First-principles data

With MACE-MPA-0 (machine-learned potential), we obtain for orthorhombic HfNZr (space group Cmmm, no. 65) a lowest optical phonon frequency at Γ (imaginary shown as negative) of 27.53 cm-1.